DFT results

Crystal  Space group  System  Theory  Remark  Result
hydroxylated α-Al2O3(0001) slab carrying 15.3 bridging OH groups per square nanometer of surface  -  Al atom (in C2H6Al; bonded to 2 C, and to 2 O of the surface) of the adsorbed product of the step O-H* + AlMe3 → O-AlMe2* + CH4, surface coverage 0.73 nm⁻²  r2SCAN on r2SCAN+rVV10 geometries  the product may have lower forms  net Bader charge of the aluminum atom in the ground state 2.38 e; net Bader charge of the core-ionized aluminum atom, core-hole charge included 2.57 e; gain in QTAIM electron population of the adsorbate due to the core hole (exaggerates the charge transfer) 0.27
cubic gold  Fm-3m, no. 225  substitutional Ar atom  LAK + defect scattering theory  -  dilute-limit defect resistivity per at.% 4.67 μΩ cm per at.%
the reaction SiI2CH3* → CH3* + SiI2* on Si-terminated tetragonal MoSi2(112)  -  -  harmonic transition-state theory on RPBE//rev-vdW-DF2  only an estimate, as no saddle converged  log10 of the forward rate constant in s⁻¹ at 200 °C -0.7; log10 of the forward rate constant in s⁻¹ at 300 °C 1.7; log10 of the forward rate constant in s⁻¹ at 400 °C 3.4
gaseous TeMe(SH)  -  name: methyl(sulfanyl)tellurium  PBE0-D3(BJ)//ωB97X-D3(BJ)  not checked against measurements  ionization energy without geometry relaxation 8.27 eV; adiabatic ionisation potential (AIP) 7.86 eV; adiabatic electron affinity 0.85 eV; anion vertical electron detachment energy (VEDE) 1.76 eV
Pca2_1 Hf0.5Zr0.5O2 (010) slab in vacuum (6 cation layers)  -  polar axis c, Hf and Zr in alternate planes, in-plane lattice relaxed, with areas as cut, bare  HSE06 on r2SCAN+rVV10 geometries  this method missed its lab check; the k-mesh can miss a band edge  bulk-referenced ionization potential (average of the two surfaces) 8.57 eV
aqueous-phase Si–O bond scission via O-attack of NH2OH on the SiO2 model cluster SiF3-OSi(OH)3  -  with 3 extra explicit water molecules and 1 M etchant, via an associative route  ωB97M-V/C-PCM//B3LYP-D4  this method missed its lab check  relative free energy of the product complex (PC) at 25 °C, with the sum of the isolated reactants set to zero -2.4 kJ/mol
(100)-(2×1) Si0.5Ge0.5 with one H on each dimer atom  -  etch step (*Ge)(*Si)SiF2 + HF(g) → (*Si)SiF3 + *GeH (HF breaking the Si-Ge back bond; once the site has reacted with 1 HF), initial bond lengths of one Si at the site: Si–F 1.60 and 1.60 Å, Si–Si 2.35 Å, Si–Ge 2.38 Å, 1.22 nm² surface cell  ωB97M-V//r2SCAN+rVV10  r2SCAN+rVV10 missed its lab check on barriers; one random arrangement of the alloy  E(TS) − E(adsorbed state) 1.59 eV; TS energy relative to separated reactants 1.42 eV; reverse activation energy 2.55 eV; Ea,overall (largest rise from any state to a later one) 1.59 eV
Sc-substituted wurtzite AlN (16.7% cation-site substitution)  -  stress-free, Al40Sc8N48 SQS supercell, one configuration, monodomain  r2SCAN+rVV10  -  piezoelectric charge constant d33 10.5 pm/V; piezoelectric charge constant d31 -4.0 pm/V; piezoelectric charge constant d15 -2.6 pm/V; effective thin-film piezoelectric constant d33,f, clamped in plane, along c 6.98 pm/V
the gas-phase reaction Si(CH3)3(OCH(CH2N(CH3)2)(CH3)) → CH3N(CH3)CH2C(CH3)O + SiH(CH3)3  -  -  rev-vdW-DF2//PBE0-D3(BJ)  the same calculation in ωB97M-V missed its lab check on main-group barriers  activation enthalpy at 298 K (one step) 257.0 kJ/mol
β-Si3N4(10-10) with 4.5 NH2 and 4.5 NH per nm²  -  surface N atom (bonded to 3 Si; 2.4 Å below the surface's top heavy atom; one of 12 alike)  r2SCAN+rVV10  -  minimum bond distance r_min(N–Si) 1.73 Å; maximum N–Si bond length 1.74 Å
decomposition of surface-bound RuCl(CO)2 to surface-bound RuCl(CO) and CO on aluminum-terminated RuAl(100)  -  -  harmonic transition-state theory on r2SCAN+rVV10//rev-vdW-DF2  the same calculation in rev-vdW-DF2 missed its lab check on barriers  log10 of the forward rate constant in s⁻¹ at 200 °C -5.9; log10 of the forward rate constant in s⁻¹ at 300 °C -2.8; log10 of the forward rate constant in s⁻¹ at 400 °C -0.6; log10 of the reverse rate coefficient in s⁻¹ per surface site at 300 °C, for unit coverages of the reacting species 8.1
gas-phase dissociative electron attachment e⁻ + GeCl3(SMe) → GeCl3⁻ + SMe  -  -  ωB97M-V//ωB97X-D3(BJ)  not checked against measurements  thermochemical threshold at 0 K -0.85 eV